Simulation summary

According to rev-vdW-DF2, W in place of one Ti atom 2.8 Å below the Si/Ti-terminated C54-TiSi2(131) surface (axes a < b < c) has a nearest-neighbor W–Ti distance of 3.13 angstrom.